DFT results

We ran PBEsol+DMFT at 600 K with a fixed double counting on Mn2FeGa3 (Cmce, orthorhombic) and found that its magnetic-ion contribution to the states at the poorer edge of the DMFT gap (0 if there is no gap or a wide band sets it) is 0.00 %.

We ran r2SCAN+DMFT at 600 K with a fixed double counting on Mn2PdB (Cmcm) (double counting: fixed, bands: r2scan, kelvin: 600) and found that its magnetic-ion contribution to the states at the poorer edge of the DMFT gap (0 if there is no gap or a wide band sets it) is 0.00 %.

We ran DFT (r2SCAN) on the (110) surface of LiAlSi (F-43m) and found that its surface energy σ is 0.9 J/m2.

We ran DFT (r2SCAN) on Mn3CoB4 (Pm, monoclinic) and found that its ΔE_f is -0.4 eV atom⁻¹.

We ran evGW0 from r2SCAN on TaWO5 (P-1) and found that its lowest direct quasiparticle bandgap at the evGW₀ level is 1.45 eV.

We ran DFT (r2SCAN) on the (010) surface of Mn3Fe (Immm) and found that its surface energy σ is 2.1 J/m2.

When Sc6FeAs2 (P-62m, hexagonal) is calculated with DFT-PBEsol, the atomic volume is 19 Å3/atom.

When K2Mg3H8 (C2/m) is calculated with DFT (r2SCAN), the atomic volume is 14 Å3/atom.

When gamma-GeTe (Pnma) (no spin) is calculated with r2SCAN+rVV10, the volumetric mass density is 6.20 g/cm³ and the cohesive energy is 3.29 eV atom⁻¹. Experiment gives GeTe (R3m) a cohesive energy of 589 kJ/mol (heats of formation). Experiment gives GeTe (rhombohedral, R3m) a density of 6.19 g/cm³.

We ran DFT (r2SCAN) on SiTeS (P21/c) and found that its net magnetic moment μ is 0.0 μ_B/atom.

When ReCo2(100) surface (Fd-3m, cubic) is calculated with DFT (r2SCAN), the surface energy σ is 3.0 J/m2.

We ran DFT (r2SCAN) on Ti8ON7 (Fm-3m, cubic) and found that its bulk modulus K is 284 GPa.

We ran the RPA on a reaction (on r2SCAN's orbitals, with some energies from r2SCAN+rVV10) on Ag3NbTe4 (P-43m, cubic) (remark: with the correction of another form of a product) and found that its −ΔE_RPA for O2 uptake is 7.20 eV per molecule.

When Ir6Ga3Sn2B2 (P-62m, hexagonal) is calculated with DFT (r2SCAN), the volumetric mass density is 13.72 g/cm³, the E_hull (compound itself excluded from the hull) is -39 meV/atom, the cohesive energy is 5.81 eV atom⁻¹ and the DOS at E_F is 0.25 per eV per atom.

When LiPbCl3 (Pnma) is calculated with DFT (r2SCAN), the net magnetic moment μ is 0.0 μ_B/atom.

We ran DFT (r2SCAN) on H-LaBO3(10-1) surface and found that its surface energy σ is 0.8 J/m2.